Calculated properties

Rb₃Mn₂Br₄Cl₃ (Immm, No. 71) by r2SCAN+U+rVV10 shifted to the HSE06 gap → onset of direct absorption at 1 per μm 5.23 eV, computed onset above band gap 0.29 eV, onset of direct absorption at 10 per μm 5.40 eV, direct absorption at 589 nm 0.00 per μm, efficiency of an ideal solar cell 0.5 μm thick by direct absorption 0.0 %
Na2Cd3Cl8 (C2/m) by r2SCAN+rVV10 shifted to the HSE06 gap → onset of direct absorption at 1 per μm 5.36 eV, computed onset above band gap 0.29 eV, onset of direct absorption at 10 per μm 6.00 eV, direct absorption at 589 nm 0.00 per μm, efficiency of an ideal solar cell 0.5 μm thick by direct absorption 0.0 %
Ca2GeO4 (P21/c) by r2SCAN shifted to the HSE06 gap → onset of direct absorption at 1 per μm 5.75 eV, computed onset above band gap 0.21 eV, onset of direct absorption at 10 per μm 6.61 eV, direct absorption at 589 nm 0.00 per μm, efficiency of an ideal solar cell 0.5 μm thick by direct absorption 0.0 %
Zn₂CoTa₂O₈ (C2/c, No. 15) by r2SCAN+U shifted to the HSE06 gap → onset of direct absorption at 1 per μm 4.47 eV, computed onset above band gap 0.28 eV, onset of direct absorption at 10 per μm 5.31 eV, direct absorption at 589 nm 0.00 per μm, efficiency of an ideal solar cell 0.5 μm thick by direct absorption 0.0 %
RbTl₂TmI₆ (R3, No. 146) by r2SCAN+rVV10 shifted to the HSE06 gap (remark: 4f levels left out) → onset of direct absorption at 1 per μm 4.10 eV, computed onset above band gap 0.09 eV, onset of direct absorption at 10 per μm 4.22 eV, direct absorption at 589 nm 0.00 per μm, efficiency of an ideal solar cell 0.5 μm thick by direct absorption 0.0 %
Rb2ZnCl4 (Pnma) by r2SCAN+rVV10 shifted to the HSE06 gap → onset of direct absorption at 1 per μm 6.08 eV, computed onset above band gap 0.10 eV, onset of direct absorption at 10 per μm 6.83 eV, direct absorption at 589 nm 0.00 per μm, efficiency of an ideal solar cell 0.5 μm thick by direct absorption 0.0 %
Bi₂PdF₈ (C2/m, No. 12) by r2SCAN+rVV10 shifted to the HSE06 gap → onset of direct absorption at 1 per μm 3.88 eV, computed onset above band gap 0.14 eV, onset of direct absorption at 10 per μm 4.00 eV, direct absorption at 589 nm 0.00 per μm, efficiency of an ideal solar cell 0.5 μm thick by direct absorption 0.1 %
NH₄(HF)₄F (I4₁/a, No. 88) by r2SCAN+rVV10 shifted to the HSE06 gap → onset of direct absorption at 1 per μm 9.93 eV, computed onset above band gap 0.08 eV, onset of direct absorption at 10 per μm 10.58 eV, direct absorption at 589 nm 0.00 per μm, efficiency of an ideal solar cell 0.5 μm thick by direct absorption 0.0 %
TaSbO4 (P-1) by r2SCAN shifted to the HSE06 gap → onset of direct absorption at 1 per μm 3.87 eV, computed onset above band gap 0.09 eV, onset of direct absorption at 10 per μm 4.21 eV, direct absorption at 589 nm 0.00 per μm, efficiency of an ideal solar cell 0.5 μm thick by direct absorption 0.1 %
C10H10Br4Cl2N2O2U (P-1) by r2SCAN shifted to the HSE06 gap + SOC → onset of direct absorption at 1 per μm 3.54 eV, computed onset above band gap 0.04 eV, onset of direct absorption at 10 per μm 4.47 eV, direct absorption at 589 nm 0.00 per μm, efficiency of an ideal solar cell 0.5 μm thick by direct absorption 1.0 %
Nd3MnGaS7 (P63) by r2SCAN shifted to the HSE06 gap (remark: 4f levels left out) → onset of direct absorption at 1 per μm 2.96 eV, computed onset above band gap 0.11 eV, onset of direct absorption at 10 per μm 3.42 eV, direct absorption at 589 nm 0.00 per μm, efficiency of an ideal solar cell 0.5 μm thick by direct absorption 4.9 %
C₂₂H₁₂Cl₂N₂O (P1̄, No. 2) by r2SCAN+rVV10 shifted to the HSE06 gap → onset of direct absorption at 1 per μm 2.85 eV, computed onset above band gap 0.01 eV, onset of direct absorption at 10 per μm 2.92 eV, direct absorption at 589 nm 0.00 per μm, efficiency of an ideal solar cell 0.5 μm thick by direct absorption 3.7 %
NaBi₃O₄Cl₂ (Amm2, No. 38) by r2SCAN shifted to the HSE06 gap + SOC → onset of direct absorption at 1 per μm 3.53 eV, computed onset above band gap 0.43 eV, onset of direct absorption at 10 per μm 4.25 eV, direct absorption at 589 nm 0.00 per μm, efficiency of an ideal solar cell 0.5 μm thick by direct absorption 1.0 %
Mg₂TcO₄ (Imm2, No. 44) by r2SCAN shifted to the HSE06 gap → onset of direct absorption at 1 per μm 3.30 eV, computed onset above band gap 0.16 eV, onset of direct absorption at 10 per μm 3.67 eV, direct absorption at 589 nm 0.00 per μm, efficiency of an ideal solar cell 0.5 μm thick by direct absorption 2.2 %
alpha-VTeO₄ by r2SCAN+U+rVV10 shifted to the HSE06 gap → onset of direct absorption at 1 per μm 3.58 eV, computed onset above band gap 0.17 eV, onset of direct absorption at 10 per μm 5.34 eV, direct absorption at 589 nm 0.00 per μm, efficiency of an ideal solar cell 0.5 μm thick by direct absorption 1.0 %
Ba₂ZnF₆ (P2₁/c, No. 14) by r2SCAN shifted to the HSE06 gap → onset of direct absorption at 1 per μm 8.91 eV, computed onset above band gap 1.12 eV, onset of direct absorption at 10 per μm 9.42 eV, direct absorption at 589 nm 0.00 per μm, efficiency of an ideal solar cell 0.5 μm thick by direct absorption 0.0 %